Computed values

Q: What does DFT (r2SCAN) give for F on Te's site in zinc-blende CdTe (F-43m) (charge -1, atom: Te with 4 Cd at 2.81 to 2.99 Å, 4.6 Å from the defect)?
A: The ground-state q<sub>Bader</sub>(Te) is -0.61 e and the Δq<sub>Bader</sub>(Te) relative to the pristine bulk is -0.01 e.

Q: What does DFT (r2SCAN) give for a nearest-neighbor Si<sub>Al</sub>–Te<sub>As</sub> pair in zincblende AlAs (charge 0, atom: Te with 3 Al at 2.63 to 2.64 Å, part of the defect)?
A: The ground-state q<sub>Bader</sub>(Te) is -1.33 e.

Task: estimate the DFT (r2SCAN) result for the point defect Te<sub>O</sub> in baddeleyite-type HfO<sub>2</sub> (charge +2, on the O site with 3 Hf at 2.04 to 2.14 Å, atom: Te with 3 O at 2.17 to 2.78 Å and 8 Hf at 2.60 to 3.47 Å, part of the defect).
Answer: ground-state q<sub>Bader</sub>(Te) 0.16 e